Simulation summary

Si(100)-(2×1), with one H on each dimer atom, band of the rock of CH3 bonded to N (mixed with the rock of CH3 bonded to C; the lower in wavenumber of 2 such; 5 modes per cell) at the reacting site after the step Si-H* + Hf(NEtMe)4 → Si-Hf(NEtMe)3* + HNEtMe, 1.2 nm² cell | r2SCAN+rVV10 (remark: the product may have lower forms) | harmonic wavenumber (intensity-weighted mean) 1114 cm-1
alpha-quartz SiO2 [P3221], C on Si's site next to interstitial K, charge 0, C1 symmetry, local vibrational mode: the highest of 3, mainly a stretch of O-C | HSE06 at r2SCAN's lattice (remark: its lab check passed, but had no case like this) | harmonic wavenumber 1392 cm-1